Compound  Case  Functional  Remark  ²⁷Al quadrupolar coupling constant [MHz]  Voronoi spin population of the atom [electrons]
alpha-Al2O3  v_O center, charge -1, spin 1/2, about C1 symmetry, nucleus: Al with 5 O at 1.83 to 2.05 Å, 3.61 Å from the atom with the most spin  DD-PBE0 on HSE06 geometries  this charge is never the stable one  -9.40  0.212